First-principles data

hexagonal YPtSn (#189), (101̄0) face, Y termination above Pt by r²SCAN -> direction-averaged surface stress (tensile positive) 1.3 N/m